Calculated properties

Crystal; Space group; Theory; Calculated bandgap energy [eV]
Ac₂Cu; Pnma; r2SCAN+rVV10; 0.00
GaIn₃O₆; Ia3̄; DD-r2SCANH with spin-orbit coupling; 3.73